Computed values

Crystal  Symmetry  Case  Method  Remark  Result
an isolated pair of neutral Ne and I atoms  -  lowest electronic state found, spin-unrestricted  scalar-relativistic r2SCAN  -  net number of unpaired spins (3 Å apart) 1
AlN  P6<sub>3</sub>mc  substitutional O on the N site at a mixed-type threading dislocation with b = a + c, Burgers vector b = 1/3⟨11-23⟩, ξ ∥ [0001], glide plane (1-100), most stable core structure found, defect spacing of 10.0 Å along the dislocation line  DFT-r2SCAN  -  distance from O to its nearest atom (in the bulk, charge +1) 1.95 Å; Löwdin charge of O (in the bulk, charge +1) -0.77 e
Sc substituting for one Si atom at a depth of 4.9 Å in Ni/Si-terminated NiSi(111)  -  lattice parameters b < a < c  rev-vdW-DF2  -  height of Sc above the clean surface's top atoms -4.68 Å; displacement of Sc from the lattice site 0.33 Å; distance from Sc to the nearest Ni 2.45 Å; distance from Sc to the nearest Si 2.80 Å; Bader charge of Sc 1.41 e; largest displacement of a host atom 0.44 Å
a-Si<sub>3</sub>N<sub>4</sub> with an areal density of 4.3 per nm² for NH<sub>2</sub> and 4.3 per nm² for NH  -  reaction N-H* + HfCl4 → N-HfCl3* + HCl at a full inhibitor layer of benzoic acid (bound by PhCOOH + NH2* → C7H5O2* + NH3; 4.3 per nm²), surface cell area 1.16 nm²  rev-vdW-DF2//r2SCAN+rVV10  not checked against measurements; from a constrained structure, not a true saddle; its edge-sharing tetrahedra may be unusually reactive; one patch of a glass that a learned potential made; the slab has a lower form  transition-state energy (relative to the separated reactants) 3.01 eV; activation barrier (from the adsorbed state) 3.34 eV; shift of the transition-state energy by the inhibitor (inhibited less uninhibited surface, each at its best site) 4.08 eV
gaseous ScCl2I  -  name: dichloroiodoscandium  ωB97M-V//ωB97X-D3(BJ)  -  Sc 3d share of the extra electron's orbital in the relaxed anion 60 %; Sc 4s share of the extra electron's orbital in the relaxed anion 21 %; share of the extra electron's orbital in the relaxed anion that lies outside the free atoms' occupied shells 19 %; root-mean-square radius of the extra electron's orbital in the relaxed anion 1.5 Å
Si(100)-(2×1), with one Cl on each dimer atom  -  etch step (*Si)2(*SiCl)Si• + XeF2(g) → (*Si)2(*SiCl)SiF + XeF(g) (the dangling bond taking F from XeF2), 1.18 nm² cell  HSE06-D3(BJ)//r2SCAN+rVV10  not checked against measurements  reaction energy (from the separated reactants to the separated products) -3.21 eV; reaction energy (from the separated reactants to the adsorbed products, before desorption) -3.42 eV; desorption energy of the gaseous product 0.21 eV
bare amorphous InGaZnO<sub>4</sub> substrate  -  F atom (in ClF2; bonded to Cl, and to In of the surface) of reacted ClF3 (split into ClF2 (on In and O) and F (on Zn)), surface concentration Γ = 0.86 nm⁻²  PBEsol ΔSCF on r2SCAN+rVV10 geometries  not checked against measurements; one small patch, and a learned potential made the glass; other products may be lower; less sure, as electrons probably drifted into a level that the hole pulls down  core-level F 1s binding-energy shift (relative to F bonded to Cl in gaseous ClF3, the mean over its unlike such atoms) -2.30 eV
gas-phase ligand-exchange reaction Rh(CH<sub>2</sub>CHCH<sub>2</sub>)<sub>3</sub> + SiH<sub>2</sub>Cl<sub>2</sub> → RhH(CH<sub>2</sub>CHCH<sub>2</sub>)<sub>2</sub> + SiHCl<sub>2</sub>CH<sub>2</sub>CHCH<sub>2</sub>  -  -  PBE0-D3(BJ)//ωB97X-D3(BJ)  not checked against measurements; part of the path wasn't followed, so the barrier may be higher  activation enthalpy at 298 K (from separated reactants, singlet path) 63.9 kJ/mol
amorphous SiO2 with 4.1 OH per nm²  -  reaction [C4H9O3P]H* + Mo(NtBu)2(NMe2)2 → [C4H9O3P]Mo(NtBu)2(NMe2)* + HNMe2 (Mo(NtBu)2(NMe2)2 = bis(tert-butylimido)bis(dimethylamido)molybdenum) at a full inhibitor layer of butylphosphonic acid (bound by BuPO3H2 + OH* → PC4H10O3* + H2O; 3.4 per nm²), 1.45 nm² cell, gas at 10 Pa  transition-state theory on HSE06-D3(BJ)//r2SCAN+rVV10  not checked against measurements; from a constrained structure, not a true saddle; one patch of a glass that a learned potential made; the slab has a lower form; with estimated vibrations  log10 of the rate constant of the reaction from the adsorbed state in s⁻¹ (250 °C) 7.9; log10 of the reaction probability per collision (250 °C) -5.3
Si-C bond breaking by HF in the water-solvated Si(CH<sub>3</sub>)<sub>2</sub>(OH)-CH<sub>3</sub> cluster model of a low-permittivity organosilicate  -  3 additional explicit water molecules, 1 M etchant, dissociative pathway  ωB97M-V/C-PCM//B3LYP-D4  this method missed its lab check  Gibbs energy barrier at 25 °C (largest rise from the reactants or any minimum reached first) 167.3 kJ/mol; log10 of the Eyring rate per bond in s⁻¹ (25 °C, 1 mol/L of etchant) -16.5
a-HfOF<sub>2</sub>  -  reaction Hf(hfac)3* + F* → Hf vacancy + HfF(hfac)3(g) at a top Hf atom (originally bonded to 6 F), 1.39 nm² supercell  r2SCAN+rVV10  not checked against measurements; a state may be metastable; crowded by its periodic images; one site of one small amorphous model  desorption energy of the etch product 3.04 eV
an adatom of N on free-standing monolayer 2H-MoS2  -  -  DFT-HSE06  the same atoms are lower as another defect; such sites, shapes and spins missed their lab check  height of the N atom above the sheet's outer atomic plane (charge 0) 1.49 Å; Bader charge of the N atom (charge 0) -1.04 e; net spin moment (charge -1) 0.0 μB; distance from the N atom to its nearest neighbour, S (charge -1) 1.47 Å; height of the N atom above the sheet's outer atomic plane (charge -1) 1.49 Å; Bader charge of the N atom (charge -1) -1.36 e
BaCu<sub>2</sub>P<sub>4</sub>  Fddd  relaxed using the r2SCAN functional, a the shortest axis and c the longest  r2SCAN + spin-orbit coupling + Boltzmann transport with a constant mean free path  the same calculation in r2SCAN missed its lab check  apparent carrier density from the size of the mean Hall coefficient at 295 K 4.00 ×10²² cm⁻³; Hall mobility at 295 K per nm of mean free path 0.160 cm²/(V s)
gaseous RuHF3  -  name: trifluorohydridoruthenium  ωB97X-D3(BJ)  a ground state's spin is unsure  zero-point energy 0.401 eV; lowest harmonic wavenumber 176 cm-1; highest harmonic wavenumber 2356 cm-1
Pd<sub>5</sub>Pb<sub>3</sub>  C2/c  structure relaxed with r2SCAN, axes chosen so that a > b > c  HSE06 + Boltzmann transport with a constant relaxation time  the same calculation in r2SCAN missed its lab check on Hall coefficients for a constant mean free path  ordinary weak-field Hall coefficient at 295 K (negative if electron-like) (averaged over directions) -1.76 ×10⁻¹⁰ m³/C
o-HfO<sub>2</sub>  Pca2<sub>1</sub>  Hf vacancy defect (Vac<sub>Hf</sub>), charge -1, spin 1/2, about C1 symmetry, nucleus: O with 1 O at 1.32 Å and 1 Hf at 2.40 Å, part of the defect and with the most spin  DFT-HSE06  the state is in doubt; the electron may be partly the host's own  isotropic ¹⁷O hyperfine coupling a -55.0 MHz; axial ¹⁷O hyperfine coupling b (A∥ = a + 2b) -106 MHz; quadrupole coupling eQVzz/h of ¹⁷O 17.0 MHz; field-gradient asymmetry η 0.65; net spin on the atom (in its Voronoi cell) 0.617 electrons; net s spin on the atom (in its PAW sphere) 0.011 electrons
otherwise H-covered Ge(110)  -  reaction Si2H6(g) → Si2H5* + H* (dissociative adsorption) at two bonded surface atoms (bare Ge and bare Ge), 1.36 nm² cell  r2SCAN+rVV10  not checked against measurements  adsorption energy before reaction (negative if bound) -0.44 eV; reaction energy (from the separated reactants to the product) -1.69 eV
Au(PF<sub>3</sub>) + Cl⁺ + 2e⁻ channel in the electron ionization of gas-phase AuCl(PF<sub>3</sub>)  -  -  PBE0-D3(BJ)//ωB97X-D3(BJ)  not checked against measurements  thermochemical threshold energy at 0 K 17.47 eV
Ga–N bond rupture by aqueous HF<sub>2</sub>⁻ attack on the [Ga(OH)<sub>3</sub>–NH<sub>2</sub>]⁻ cluster used to model GaN in alkali  -  3 additional explicit H₂O, etchant at 1 mol L⁻¹, path starting with binding of the new group at the metal center  r2SCAN-D4/SMD//B3LYP-D4  this method missed its lab check; continuum solvation is poor at so high a charge; includes the metal's uptake of water; the metal may hold too few waters  Gibbs energy of the reactant complex relative to the separated reactants (25 °C) -46.5 kJ/mol; Gibbs energy of the first transition state relative to the separated reactants (Ga-F forms, 25 °C) -29.0 kJ/mol; Gibbs energy of the intermediate relative to the separated reactants (with the bond whole and a new group other than water on the metal, 25 °C) -58.3 kJ/mol; Gibbs energy of the second transition state relative to the separated reactants (Ga-N breaks, 25 °C) -38.2 kJ/mol; Gibbs energy of the product complex relative to the separated reactants (25 °C) -45.7 kJ/mol
bare Ru(0001) slab  -  C atom (bonded to O and Ru, and to 3 Ru of the surface; one of 2 alike) of intact adsorbed RuCpEt(CO)2, surface concentration Γ = 0.99 nm⁻²  RPBE ΔSCF on r2SCAN+rVV10 geometries  not checked against measurements; at best metastable, as a reacted form is lower  core-level C 1s binding-energy shift (relative to C bonded to O and Ru in gaseous RuCpEt(CO)2, after adding the adsorbate-free surface's work function) -2.19 eV
Al(Me-amd)I2 adsorbed on Al-terminated θ-CuAl2(001)  -  Me-amd: N,N'-dimethylacetamidinate  r2SCAN+rVV10//rev-vdW-DF2  the same calculation in rev-vdW-DF2 missed its lab check on binding energies  harmonic free energy of adsorption at 10 Pa (200 °C) -0.56 eV; harmonic free energy of adsorption at 10 Pa (300 °C) -0.19 eV; harmonic free energy of adsorption at 10 Pa (400 °C) 0.17 eV
NH<sub>3</sub>-promoted aqueous-phase hydrolysis of the Hf-O linkage in the Hf(OH)<sub>3</sub>-OHf(OH)<sub>3</sub> cluster representing HfO<sub>2</sub>  -  extra explicit H2O: 3, etchant: 1 mol/L, reaction type: hydrolysis  ωB97M-V/C-PCM//B3LYP-D4  this method missed its lab check; the change with temperature is unreliable; the metal has fewer neighbors than in many solids, so may react far more easily than its film; the metal may hold too few waters; ωB97M-V's barriers on metals are below measured ones; forms with a further bridge, which can be much lower, were left out  log10 of the Eyring rate per bond in s⁻¹ (80 °C, 1 mol/L of etchant) 2.5
substitutional Ge on the Si site 0.6 Å below the Ni-terminated δ-Ni<sub>2</sub>Si(100) surface  -  lattice parameters b < a < c  RPBE on rescaled rev-vdW-DF2 geometries  the same calculation in rev-vdW-DF2 missed its lab check on pure metals  segregation energy (from the like site 3.5 Å deep, negative if this site is favored) -0.54 eV
a single Mo adatom on Cu(111) with In in a quarter of its top layer  -  -  transition-state theory on r2SCAN+rVV10  not checked against measurements; functionals disagree on its spin; the added element's arrangement is assumed  rate per path of hopping in the easiest direction (25 °C) 36000 s⁻¹; rate per path of hopping in the easiest direction (100 °C) 1.3e+06 s⁻¹; rate per path of hopping in the easiest direction (250 °C) 7.5e+07 s⁻¹; rate per path of hopping in the easiest direction (400 °C) 7.2e+08 s⁻¹
gas-phase dissociation GaMe2(NH3) → GaMe(NH3) + CH3  -  -  CCSD(T)//ωB97X-D3(BJ)  not checked against measurements  bond dissociation energy at 0 K 1.65 eV
gas-phase reaction MoI → Mo + I  -  -  a collision-limit estimate on ωB97M(2)//PBE0-D3(BJ)  not checked against measurements  log10 of an upper bound on the high-pressure rate constant in s⁻¹ (200 °C) -14.3; log10 of an upper bound on the high-pressure rate constant in s⁻¹ (300 °C) -9.4; log10 of an upper bound on the high-pressure rate constant in s⁻¹ (400 °C) -5.9
a rearranged form of bare β-Ga2O3(010), after replacing 10.2 O per nm² by S  -  1.37 nm² cell  r2SCAN+rVV10  a rebuilt layer, which a real surface needn't reach; from a provisional projection  mean S-Ga ICOHP (added S bonded to 3 Ga) -4.76 eV; mean S-Ga bond order ICOBI (added S bonded to 3 Ga) 0.70
CH<sub>2</sub>CH on CH<sub>3</sub>C-precovered Ir(111) (3.9 CH<sub>3</sub>C/nm²)  -  supercell area of 1.03 nm²  rev-vdW-DF2  -  net Bader charge on the adsorbate -0.27 e; work function change on adsorption -0.16 eV; highest harmonic wavenumber of the adsorbate 2961 cm-1
the aqueous oxidation of the Si-As bond of SiH2(OH)-AsH2 (a cluster model of arsenic-doped silicon) by peracetic acid  -  3 further explicit waters, etchant at 1 mol/L, multistep oxidation  r2SCAN-D4/SMD//B3LYP-D4  this method missed its lab check  Gibbs energy of the reactant complex relative to the separated reactants (25 °C) 17.3 kJ/mol; Gibbs energy of the first transition state relative to the separated reactants (As-O forms and O-O breaks, 25 °C) 46.6 kJ/mol; Gibbs energy of the first intermediate relative to the separated reactants (with the bond whole after the oxidant has split, 25 °C) -233.8 kJ/mol; Gibbs energy of the second transition state relative to the separated reactants (Si-O forms, 25 °C) -219.3 kJ/mol; Gibbs energy of the second intermediate relative to the separated reactants (adduct after the oxidant has split, 25 °C) -243.3 kJ/mol; Gibbs energy of the third transition state relative to the separated reactants (Si-As breaks, 25 °C) -224.6 kJ/mol
monoclinic HfO2(001) on amorphous SiO2  -  Si atom (bonded to 4 O at 1.59 to 1.66 Å; 1.5 Å from the defect's centre; 1.0 Å into the amorphous SiO2 from the interface) at an O vacancy (charge +2; 0.2 Å into the monoclinic HfO2 from the interface) in a stack  PBEsol ΔSCF on HSE06 geometries  atoms' shifts narrowly missed their lab check; one small model of the interface; includes a wider rearrangement of the stack; atoms move off their sites; the defect has rebonded away from its first site; not converged with the cell's size; the frozen core made Si's shifts 12% too large in test molecules  core-level Si 2p binding-energy shift (relative to the mean line inside the amorphous SiO2 without the defect) -0.02 eV; initial-state part of the Si 2p shift (relative to the mean line inside the amorphous SiO2 without the defect) 0.47 eV; final-state (screening) part of the Si 2p shift (relative to the mean line inside the amorphous SiO2 without the defect) -0.49 eV
gaseous Bi(NMe2)  -  name: (dimethylamido)bismuth  CCSD(T)//ωB97X-D3(BJ)  not checked against measurements; a ground state's spin is unsure  vertical ionization energy 6.90 eV; vertical electron affinity 0.90 eV; adiabatic electron affinity 1.08 eV
amorphous Pd<sub>78</sub>Cu<sub>6</sub>Si<sub>16</sub> with one added Bi atom  -  initially placed in the largest voids and relaxed, averaged over sites  DFT-r2SCAN  a learned potential made the glass  Bader charge of Bi (at the easiest hop's saddle) 0.68 e; Bader volume of Bi (at the easiest hop's saddle) 19.7 Å³; magnetic moment of Bi (at the easiest hop's saddle) 0.0 μB; distance from Bi to its nearest atom (at the easiest hop's saddle) 2.64 Å